Computed values

* B11 TiAu, Ti-site Ca (CaTi), 1 in 16: HSE06 DOS near E$_{F}$ (about ±0.4 eV) 0.453 states/eV per atom